formula  symmetry  case  theory  remark  result
Hf₈NbC₆  C2/m, no. 12  -  r²SCAN  doubtful: it includes the strain energy of another functional's geometry  ΔH_mix relative to Hf₃C₂ (R3̄m) and Nb₃C₂ (R3̄m) 6.915 meV atom⁻¹
Hf3V8Mo  Cm  -  optB88-vdW  -  density of electronic states g(E) within roughly 0.4 eV on either side of the Fermi level 1.546 states/eV per atom
Zr₂Nb₂Ru  R3m, no. 160  -  MS-PBEl  -  density of electronic states g(E) within roughly 0.4 eV on either side of the Fermi level 0.985 states/eV per atom
NaCl-type cadmium selenide  -  substitutional W impurity at the Cd site, 1 in 16  HSE  doubtful: it includes the strain energy of another functional's geometry  energy of substitution 3.6 eV